Calculated properties

Ca2FeO3 [Immm], keeping the Sr2FeO3 lattice / r2SCAN-L / density of states within about 0.2 eV of the Fermi level: 0.217 states/eV per atom / spin polarisation near the Fermi level: -31.77 % / largest spin moment on one atom: 2.894 μB
Sc2NiAs [Amm2], -1% biaxial strain in the (001) plane / DFT (r2SCAN) / density of states within about 0.2 eV of the Fermi level: 0.519 states/eV per atom / mean Fermi velocity: 3.104 10⁵ m/s / energy relative to the unstrained cell: 2.376 meV/atom / mean in-plane stress, positive in tension: -2.185 GPa
SrPt3Al2 [P6/mmm] / DFT (r2SCAN) / density of states within about 0.2 eV of the Fermi level: 0.263 states/eV per atom / Drude plasma energy (mean over directions): 5.725 eV / Drude plasma energy (along c): 8.677 eV / resistivity times mean free path, ρλ (mean over directions): 15.28 10⁻¹⁶ Ω m² / resistivity times mean free path, ρλ (in the basal plane): 34.14 10⁻¹⁶ Ω m² / resistivity times mean free path, ρλ (along c): 7.260 10⁻¹⁶ Ω m²
Mo3Ru [P4/mmm] / hybrid DFT (HSE06) / density of states within about 0.2 eV of the Fermi level: 0.920 states/eV per atom / mean Fermi velocity: 4.774 10⁵ m/s
ZrIrZnIn [F-43m], +2% [110] uniaxial strain / optB88-vdW / density of states within about 0.2 eV of the Fermi level: 0.268 states/eV per atom / mean Fermi velocity: 2.598 10⁵ m/s / energy relative to the unstrained cell: 0.466 meV/atom / uniaxial stress, positive in tension: 0.691 GPa
FeSi [Pm-3m] / DFT-LDA (remark: doubtful: the average over energy may be far from the value at the Fermi level itself, and can even change the other way) / density of states within about 0.2 eV of the Fermi level: 0.370 states/eV per atom
MoNbS2Se2 [P-6m2] / DFT (PBEsol) / density of states within about 0.2 eV of the Fermi level: 0.580 states/eV per atom
Au3Al [P4/mmm] / vdW-DF-cx / density of states within about 0.2 eV of the Fermi level: 0.333 states/eV per atom
Sr2Pd3O5 [Cmmm] / DFT (r2SCAN) / density of states within about 0.2 eV of the Fermi level: 0.536 states/eV per atom
CrAg3S4 [P-43m], keeping the CrAg3Se4 lattice / MS2 / density of states within about 0.2 eV of the Fermi level: 0.675 states/eV per atom / spin polarisation near the Fermi level: 29.61 % / largest spin moment on one atom: 1.813 μB
TaPt2SSe5 [P3m1], at 1 GPa / r2SCAN+D3(BJ) / density of states within about 0.2 eV of the Fermi level: 0.257 states/eV per atom
LaTiC [Pmmn] / HSE12s / density of states within about 0.2 eV of the Fermi level: 0.860 states/eV per atom
Pd2CuSn2 [P-3m1] / r2SCAN+SOC / density of states within about 0.2 eV of the Fermi level: 0.272 states/eV per atom
Ta2V2GeSi [P4mm] / DFT (r2SCAN) / density of states within about 0.2 eV of the Fermi level: 0.514 states/eV per atom / Drude plasma energy (mean over directions): 3.912 eV / Drude plasma energy (in the basal plane): 3.903 eV / Drude plasma energy (along c): 3.931 eV / resistivity times mean free path, ρλ (mean over directions): 14.40 10⁻¹⁶ Ω m² / resistivity times mean free path, ρλ (in the basal plane): 14.74 10⁻¹⁶ Ω m²
Ti2WPt [Fm-3m] / DFT-LDA (remark: doubtful) / density of states within about 0.2 eV of the Fermi level: 0.327 states/eV per atom
AlSnS2 [R-3m] / OFR2 / density of states within about 0.2 eV of the Fermi level: 0.175 states/eV per atom / mean Fermi velocity: 8.720 10⁵ m/s
Zr2VMo2 [R-3m] / hybrid DFT (HSE06) / density of states within about 0.2 eV of the Fermi level: 0.898 states/eV per atom
MnFe2ZnN [P4/mmm], +1% biaxial strain in the (110) plane / hybrid DFT (HSE06) / density of states within about 0.2 eV of the Fermi level: 0.227 states/eV per atom / spin polarisation near the Fermi level: -51.55 % / largest spin moment on one atom: 3.525 μB / energy relative to the unstrained cell: -0.063 meV/atom / mean in-plane stress, positive in tension: 0.932 GPa
Y3FeNi2 [P4/mmm] / optPBE-vdW / density of states within about 0.2 eV of the Fermi level: 0.671 states/eV per atom
Zr2NiP [Amm2] / AM05 / density of states within about 0.2 eV of the Fermi level: 0.765 states/eV per atom / mean Fermi velocity: 2.739 10⁵ m/s / Drude plasma energy (mean over directions): 3.024 eV / resistivity times mean free path, ρλ (mean over directions): 16.27 10⁻¹⁶ Ω m²
Hf3Si2 [P4/mbm], +1% (001) biaxial strain / revTPSS / density of states within about 0.2 eV of the Fermi level: 0.710 states/eV per atom
Pb5C3Ge2 [I-4m2] / DFT-LDA (remark: doubtful) / density of states within about 0.2 eV of the Fermi level: 0.158 states/eV per atom
NbPd2 [Immm] / DFT (PBEsol) / density of states within about 0.2 eV of the Fermi level: 0.616 states/eV per atom / mean Fermi velocity: 5.554 10⁵ m/s
YZnSi [I41md] / N12 / density of states within about 0.2 eV of the Fermi level: 0.427 states/eV per atom
La3In2Al [P-3m1] / optPBE-vdW / density of states within about 0.2 eV of the Fermi level: 0.544 states/eV per atom
Ca2AlO4 [I4/mmm] / DFT (PBEsol) / density of states within about 0.2 eV of the Fermi level: 0.912 states/eV per atom / shear modulus (Hill average): 64.96 GPa / Young's modulus (Hill average): 168.7 GPa / elastic constant C11: 238.2 GPa / elastic constant C12: 53.94 GPa / elastic constant C13: 108.4 GPa
MoZr2TiN4 [Cmmm] / mTASK / density of states within about 0.2 eV of the Fermi level: 0.302 states/eV per atom
HfNbRh6 [P4/mmm] / DFT (r2SCAN) / density of states within about 0.2 eV of the Fermi level: 0.601 states/eV per atom
PtNiGe [P4/nmm] / BEEF-vdW / density of states within about 0.2 eV of the Fermi level: 0.191 states/eV per atom
AuIn [P21/m] / MS0 / density of states within about 0.2 eV of the Fermi level: 0.273 states/eV per atom / mean Fermi velocity: 11.65 10⁵ m/s
MgPtPdSn [Pmmm] / mBEEF / density of states within about 0.2 eV of the Fermi level: 0.344 states/eV per atom / mean Fermi velocity: 8.751 10⁵ m/s
CaAg [Cmcm] / optB88-vdW / density of states within about 0.2 eV of the Fermi level: 0.593 states/eV per atom / mean Fermi velocity: 5.077 10⁵ m/s